According to r²SCAN, CsHgTe in C2/m has a bulk elastic modulus of 11 GPa.
According to r2SCAN+U, β-chromium phosphate in Cmcm has a bulk elastic modulus of 134 GPa.
According to r²SCAN, monoclinic Sr2PdTl3 in Cm has a bulk elastic modulus of 43 GPa.
At the r2SCAN+rVV10 level, monoclinic AgH7C5O2 in P2_1/c shows a bulk elastic modulus of 20 GPa.
At the r2SCAN+rVV10 level, orthorhombic LaGaTe2 in Cmcm shows a bulk elastic modulus of 49 GPa.
At the r²SCAN level, orthorhombic Mg2Rh3Si in Cmmm shows a bulk elastic modulus of 157 GPa.
At the LDA level, Cu7Ge in Fm-3m shows a bulk elastic modulus of 178 GPa.
At the r²SCAN level, cubic Hf6Zn6N in Fd-3m shows a bulk elastic modulus of 124 GPa.
According to r2SCAN+U, iron orthosilicate spinel has a bulk elastic modulus of 200 GPa. When it is measured, the bulk modulus is 192 GPa (spinel).
At the r²SCAN level, hexagonal Ni3Ga in P6_3/mmc shows a bulk elastic modulus of 201 GPa.
According to r²SCAN, orthorhombic ScNbNi6 in Pmm2 has a bulk elastic modulus of 190 GPa.
At the r²SCAN level, V6NiRh in Pm-3 shows a bulk elastic modulus of 224 GPa.
At the r²SCAN level, orthorhombic La3Cu4 in Immm shows a bulk elastic modulus of 53 GPa.
At the r2SCAN+rVV10 level, trigonal La4P2I3 in P-3m1 shows a bulk elastic modulus of 34 GPa.
At the r²SCAN level, monoclinic Pd3Bi2S2 in C2/m shows a bulk elastic modulus of 60 GPa.
At the r²SCAN level, tetragonal BaCaMg2P2F2 in P4/nmm shows a bulk elastic modulus of 56 GPa.
According to r2SCAN+rVV10, InGaTe in P3m1 has a bulk elastic modulus of 36 GPa.
According to r2SCAN+D4, orthorhombic ScSe3 in Cmcm has a bulk elastic modulus of 57 GPa.
According to r2SCAN+U+rVV10, monoclinic Ba2V3O9 in P2_1 has a bulk elastic modulus of 62 GPa.
According to r²SCAN, BaZn2(AsO4)2 in P21/c has a bulk elastic modulus of 55 GPa.
At the r²SCAN level, orthorhombic GdNiSi2 in Cmcm shows a bulk elastic modulus of 128 GPa.
According to r2SCAN+U, monoclinic Cu8PdAl15O32 in C2/m has a bulk elastic modulus of 201 GPa.
At the r²SCAN level, Nb36Ga17GeC18 in P-6m2 shows a bulk elastic modulus of 189 GPa.
According to r²SCAN, monoclinic TiNb4C4 in C2/m has a bulk elastic modulus of 245 GPa.
According to r2SCAN+rVV10, monoclinic Pb2CdTeO6 in P2_1/c has a bulk elastic modulus of 123 GPa.
According to r²SCAN, monoclinic aluminum niobate has a bulk elastic modulus of 179 GPa.
At the r²SCAN level, tetragonal Zr2TiAl3 in P4/mmm shows a bulk elastic modulus of 112 GPa.
According to r2SCAN+rVV10, Sr2CuO4 in I4/mmm has a bulk elastic modulus of 126 GPa.
At the r²SCAN level, triclinic SrZr7Ta8C16 in P-1 shows a bulk elastic modulus of 265 GPa.
At the r2SCAN+U level, triclinic ZnFe2V3O11 in P-1 shows a bulk elastic modulus of 101 GPa.
According to PBEsol, tetragonal Nb5Te4 in I4/m has a bulk elastic modulus of 103 GPa.
At the r²SCAN level, orthorhombic MgTa2N3 in Immm shows a bulk elastic modulus of 293 GPa.